| compound | symmetry | system | theory | remark | log₁₀ K_eq for the pairing reaction X + Y ⇌ XY at 100 °C (dilute limit, concentrations normalized per host atom) | log₁₀ K_eq for the pairing reaction X + Y ⇌ XY at 400 °C (dilute limit, concentrations normalized per host atom) |
|---|---|---|---|---|---|---|
| CuAl2 | I4/mcm | Ru-N pair (Ru on Cu's site and interstitial N), θ phase structure, 96-site supercell | RPBE on rescaled r2SCAN geometries | not checked against measurements; only an order of magnitude, with no vibrational entropy | 2.7 | 2.2 |
| cubic copper (Cu) | Fm-3m, No. 225 | Mo_Cu–Mo_Cu defect pair, supercell size: 108 sites | RPBE on rescaled r2SCAN geometries | not checked against measurements; the interaction reaches far, so further shells and periodic images may matter; only an order of magnitude, with no vibrational entropy | 16.5 | 9.5 |
| cubic rhodium (Rh) | Fm-3m, No. 225 | pair of substitutional titanium (replacing rhodium) and interstitial hydrogen atoms, supercell size: 108 sites | PBEsol on rescaled r2SCAN geometries | not checked against measurements; only an order of magnitude, with no vibrational entropy | 2.0 | 1.8 |
| cubic molybdenum (Mo) | Im-3m, No. 229 | pair of substitutional tantalum (replacing molybdenum) and interstitial oxygen atoms, supercell size: 108 sites | RPBE on rescaled r2SCAN geometries | not checked against measurements; only an order of magnitude, with no vibrational entropy | 4.2 | 2.6 |